{"compound": "CaHfO3–LaScO3 heterointerface, strained to CaHfO3 (001)", "method": "a dielectric-dependent hybrid+SOC", "VBM of CaHfO3 relative to LaScO3 [eV]": -0.510, "calculated band gap E_g of CaHfO3 [eV]": 6.698, "calculated band gap E_g of LaScO3 [eV]": 6.201}
{"compound": "KNbO3–BaZr0.5Ge0.5O3 heterointerface, strained to KNbO3 (001)", "method": "a dielectric-dependent hybrid+SOC", "VBM of KNbO3 relative to BaZr0.5Ge0.5O3 [eV]": 0.250, "calculated band gap E_g of KNbO3 [eV]": 2.889, "calculated band gap E_g of BaZr0.5Ge0.5O3 [eV]": 6.148}
{"compound": "β-Al1.5In0.25Ga0.25O3–β-AlGaO3 heterointerface, strained to β-Al0.25Ga1.75O3 (−201)", "method": "a dielectric-dependent hybrid+SOC", "remark": "this method failed a lab check: barrier for holes", "VBM of β-Al1.5In0.25Ga0.25O3 relative to β-AlGaO3 [eV]": 0.036}
{"compound": "In0.0625Al0.6875Ga0.25N/Al0.3125Ga0.6875N on GaN(0001)", "method": "HSE06+SOC", "remark": "this method failed a lab check: barrier for holes", "VBM of In0.0625Al0.6875Ga0.25N relative to Al0.3125Ga0.6875N [eV]": -0.162}